Calculated properties

crystal; functional; remark; result
P63/mmc Mg(10-10) on Pm-3m TiRe(100); r²SCAN+rVV10; -; "interfacial work of separation 3.73 J m-2; smallest cross-interface atomic separation 2.75 Å; interfacial contact potential -0.947 eV"
PbS(111) [Fm-3m]/Cu2HgSiS4(010) [Pmn2_1] stack; r²SCAN+rVV10; -; "interfacial work of separation 0.243 J m-2; smallest cross-interface atomic separation 3.22 Å; interface dipole -0.250 eV"
Fm-3m Au(111) on R-3m MgCN2(01-12); r²SCAN+rVV10; this method failed a lab check: work of separation; interfacial work of separation 0.606 J m-2
Zn(0001) [P6_3/mmc]/AgInTe2(110) [I-42d] stack; r²SCAN+rVV10; this method failed a lab check: work of separation; interfacial work of separation 0.494 J m-2
XeF4(10-2) [P2_1/c]/MoS2(0001) [P6_3/mmc] stack; r²SCAN+rVV10; -; "interfacial work of separation 0.162 J m-2; smallest cross-interface atomic separation 2.98 Å; interface dipole 0.141 eV"
ZnAs(100) [Pbca]/BiVO4(010) [C2/c] stack; r²SCAN+rVV10; -; "interfacial work of separation 0.744 J m-2; smallest cross-interface atomic separation 1.99 Å; interface dipole -0.0180 eV"
Bi2TeO6(010) [Cmce]/Cu2WS4(001) [I-42m] stack; r²SCAN+rVV10; -; "interfacial work of separation 0.336 J m-2; smallest cross-interface atomic separation 3.01 Å; interface dipole 0.766 eV"
MoSi2(001) [I4/mmm]/Bi4Si3O12(100) [I-43d] stack; r²SCAN+rVV10; this method failed a lab check: work of separation; interfacial work of separation 1.60 J m-2
RhTe(10-10) [P6_3/mmc]/MnPt(110) [P4/mmm] stack; r²SCAN+rVV10; -; "interfacial work of separation 2.08 J m-2; smallest cross-interface atomic separation 2.64 Å; interfacial contact potential 0.202 eV"
In(101) [I4/mmm]/Ti(0001) [P6_3/mmc] stack; r²SCAN+rVV10; -; "interfacial work of separation 2.71 J m-2; smallest cross-interface atomic separation 2.69 Å; interfacial contact potential -0.674 eV"
Ni3C(01-12) [R-3c]/Cu(111) [Fm-3m] stack; r²SCAN+rVV10; -; "interfacial work of separation 3.91 J m-2; smallest cross-interface atomic separation 2.38 Å; interfacial contact potential -0.0179 eV"
Pnma Ni2Si(001) on Ama2 Sr2GeSe4(010); r²SCAN+rVV10; this method failed a lab check: work of separation; interfacial work of separation 1.05 J m-2